Calculated properties

r2SCAN predicts that the (110) surface of Sc3SnN (Pm-3m) has a surface energy of 1.52 J/m².
r2SCAN predicts that the (010) surface of Y5Sn4 (Pnma) has a surface energy of 0.97 J/m².
r2SCAN predicts that the (10-17) face of AgInSe2 (silver indium selenide) (R-3m) has a surface energy of 0.33 J/m².
PBEsol predicts that the (011) surface of Ti6Ge5 (Ibam) has a surface energy of 1.87 J/m².
RPBE gives the (110) face of PtGe2 (platinum digermanide) (Pnnm) a surface energy of 0.63 J/m².
r2SCAN gives the (001) surface of CsTi2OSe2 (P4/mmm) a surface energy of 0.28 J/m².
r2SCAN predicts that the (301) face of Co11Mn4Ge5 (I4/m) has a surface energy of 2.28 J/m².
r2SCAN predicts that the (0001) face of Sn3Zr5Si (P6_3/mcm) has a surface energy of 1.71 J/m².